Simulation summary

r2SCAN gives ScGe$_2$TaO$_6$ (Amm2) (remark: without LO-TO splitting) a top zone-centre optical mode of 756 cm-1. PBEsol predicts that Cu$_2$ZnSiS$_4$ (Pc) ((001) plane strained biaxially by -1.5%) (remark: without LO-TO splitting) has a top zone-centre optical mode of 518 cm-1. r2SCAN gives Ba$_3$Au$_2$Zn$_2$As$_4$ (P$\bar{3}$m1) (+1.5% strain applied along the [1$\bar{1}$00] axis) (remark: without LO-TO splitting) a top zone-centre optical mode of 203 cm-1. PBEsol gives V$_4$InGa (C2/m) (remark: without LO-TO splitting) a top zone-centre optical mode of 301 cm-1.